Simulation summary

Crystal & Symmetry & Case & Theory & Result \\
\hline
C₃H₁₂InN & R3m, No. 160 & at a pressure of 3 GPa & DFT (LDA) & theoretical energy band gap 4.53 eV \\
Sc₄CSeS₂ & Fmmm, No. 69 & - & DFT-r2SCAN & volume 17.3 Å³/atom \\
Na₂Li₂MoO₄ & C2/m, No. 12 & - & optB88-vdW & magnetic moment per atom 0.22 μB per atom \\
CO₂-III & - & at a pressure of 6 GPa & rVV10 & electron effective mass 1.20 m₀ \\